Si(100)-(2×1), with one H on each dimer atom, reaction Si-H* + Ni(acac)2 → Si-Ni(acac)* + Hacac (ligand exchange on a hydrogen-ended surface), 1.18 nm² cell
functional: r2SCAN+rVV10
d(Ni-Si) of the new bond, product: 2.11 Å